DFT results

We ran DFT (r2SCAN) on tetragonal La<sub>2</sub>Pt<sub>2</sub>Au [No. 127] and found that its DOS within ~0.4 eV of E<sub>F</sub> is 0.537 states/eV per atom.